Calculations on orthorhombic CaGe₆Rh₃ (No. 63) with r²SCAN yield an electronic density of states at the Fermi level N(EF) of 0.32 per eV per atom.

Calculations on hexagonal CSnTaTi (No. 187) with r²SCAN yield an electronic density of states at the Fermi level N(EF) of 0.55 per eV per atom.

Calculations on tetragonal AgMg₄Zr (No. 123) with r²SCAN yield an electronic density of states at the Fermi level N(EF) of 0.46 per eV per atom.

Calculations on orthorhombic SnTe₃Ti (No. 62) with r2SCAN+rVV10 yield an electronic density of states at the Fermi level N(EF) of 0.11 per eV per atom.

With r²SCAN, we obtain for cubic Cr₅Se₈Zn (No. 216) an electronic density of states at the Fermi level N(EF) of 0.40 per eV per atom.

Calculations on tetragonal AuMg₃Pd₁₂ (No. 123) with r²SCAN yield an electronic density of states at the Fermi level N(EF) of 0.94 per eV per atom.

With r²SCAN, we obtain for cubic CuMgPdPt (No. 216) an electronic density of states at the Fermi level N(EF) of 0.19 per eV per atom.

Calculations on hexagonal In₂Ni₃Sn (No. 191) with r²SCAN yield an electronic density of states at the Fermi level N(EF) of 0.59 per eV per atom.

Calculations on CuNiTe3 (Cmc21) with r²SCAN yield an electronic density of states at the Fermi level N(EF) of 0.48 per eV per atom.

Calculations on Ru4AlGe3 (P4/mmm) with r²SCAN yield an electronic density of states at the Fermi level N(EF) of 0.20 per eV per atom.

With r²SCAN, we obtain for orthorhombic BFe₂Ni (No. 62) an electronic density of states at the Fermi level N(EF) of 0.50 per eV per atom.

Calculations on Y5Co2Te2 (Cmcm) with r2SCAN+rVV10 yield an electronic density of states at the Fermi level N(EF) of 0.65 per eV per atom.